Calculated properties

Calculations on trigonal B3Ga2InN6 in P3m1 (pressure: 4.5 GPa) with HSE06@PBE yield a calculated smallest direct gap of 1.677 eV.
With HSEsol, we obtain for monoclinic Ge3O8Ti in C2/m (with the lattice vectors of SnGe3O8) a calculated band gap of 3.11 eV.
With GGA-PBEsol, we obtain for tetragonal AgBi in P4/mmm a density of 11.27 g/cm³, a mean distance to the nearest neighbour of 3.156 Å, a lattice constant a of 3.339 Å, a lattice constant c of 4.190 Å and a mean distance from the Ag site to its 12 nearest neighbours of 3.217 Å.
Calculations on K2MnPI in Ima2 with GGA-PBE (remark: not the ground state) yield a mean electron effective mass of 1.18 electron masses.
With PET-MAD-S 1.6 (machine-learned potential), we obtain for trigonal As2Cd2Sr in P-3m1 ((0001) in-plane biaxial strain of -1.2%) a lowest optical phonon at the zone centre (negative if imaginary) of 63.17 cm⁻¹.
Calculations on cubic perovskite AlLaO3 (-1% strain applied along the [001] axis) with GGA-PBEsol yield a calculated band gap of 3.34 eV. Experimentally, unstrained AlLaO3 (perovskite, R-3c) has a band gap of 5.6 eV.
With GGA-PBE, we obtain for a freestanding sheet of SSe3W2 (strained +1% along both in-plane axes) (remark: doubtful) an electron affinity of 3.94 eV.
With GGA-PBEsol, we obtain for hexagonal PZr in P63/mmc a density of states within about 0.2 eV of the Fermi level of 0.278 states/eV per atom.
Calculations on monoclinic C4Nb3Ta in C2/m with GGA-PBEsol yield a density of states within about 0.2 eV of the Fermi level of 0.354 states/eV per atom.
With GGA-PBEsol, we obtain for Hf3ZrO8 in P1 (+0.75% shear strain between [010] and [001]) a mean distance to the nearest neighbour of 2.069 Å, a shortest distance from Zr to its first shell of neighbours of 2.050 Å and a longest distance from Zr to its first shell of neighbours of 2.254 Å.
With PBE+D3(BJ), we obtain for KLaSn2O6 in P4/mmm (-1% uniaxial strain along [001]) (remark: doubtful) a hole mass (harmonic mean over directions) of 1.944 m_e.
With revPBE, we obtain for cubic Se4TaTl3 in I-43m a calculated smallest direct gap of 2.294 eV.